{"compound": "MoNbAl4", "space_group": "P2", "system": "at 5 GPa", "method": "DFT-PBE", "cell parameter a [Å]": 4.876, "length of lattice vector b [Å]": 6.858, "unit-cell parameter c [Å]": 8.419, "calculated density [g/cc]": 5.251, "mean nearest-neighbor separation [Å]": 2.633, "minimum first-shell distance around Mo [Å]": 2.606}
{"compound": "In₂SeS", "system": "freestanding sheet, biaxial in-plane strain ε = +1.2%", "method": "DFT-r2SCAN", "remark": "doubtful", "ionisation energy [eV]": 6.40}
{"compound": "intermetallic Co₃Cu₂", "space_group": "C2/m, #12", "system": "(100) biaxial strain, ε = +1.6%", "method": "DFT-PBEsol", "total magnetic moment per atom [μ_B/atom]": 0.98}
{"compound": "magnesium cadmium tin oxide (MgCdSn₂O₄)", "space_group": "Pm, #6", "method": "DFT-PBE", "orientationally averaged effective hole mass (harmonic average) [mₑ]": 1.867}
{"compound": "Ga2SeS", "space_group": "R3m", "system": "at 1.5 GPa", "method": "PBE+D3(BJ)", "cell parameter a [Å]": 3.665, "unit-cell parameter c [Å]": 22.80, "calculated density [g/cc]": 4.705, "mean nearest-neighbor separation [Å]": 2.405, "minimum first-shell distance around Ga [Å]": 2.369, "longest Ga–neighbour distance in the first coordination sphere [Å]": 2.445}
{"compound": "MgSn2O4", "space_group": "Imma", "method": "DFT-PBEsol", "theoretical energy gap [eV]": 0.67}
{"compound": "BNO₄", "space_group": "I-4, #82", "method": "GW (G0W0@PBE)", "theoretical energy gap [eV]": 9.53}
{"compound": "BaCrO2", "space_group": "P4/mmm", "system": "-2% biaxial strain in the (001) plane", "method": "DFT-PBE", "average volume per atom [Å³ per atom]": 15.3}
{"compound": "SnGeSe2", "space_group": "Cm", "method": "PET-OMat-S (machine-learned potential)", "formation enthalpy [eV atom⁻¹]": -0.33}
{"compound": "MnI2", "system": "sheet, -1% uniaxial strain along a shortest lattice vector", "method": "DFT-PBE", "orientationally averaged effective hole mass (harmonic average) [mₑ]": 0.556, "maximum atom-resolved spin moment [Bohr magnetons]": 4.200}
{"compound": "intermetallic MnFe₂Co₂", "space_group": "Fmmm, #69", "method": "MEAM (force field)", "remark": "doubtful: it relaxed to a cell whose proportions differ from the given one's by over 8%; without LO-TO splitting", "highest-frequency Γ mode without LO–TO splitting [cm-1]": 282}
{"compound": "tungsten molybdenum telluride (WMoTe₄)", "space_group": "P-6m2, #187", "system": "under 1 GPa pressure", "method": "GW (G0W0@PBEsol)", "theoretical energy gap [eV]": 0.92}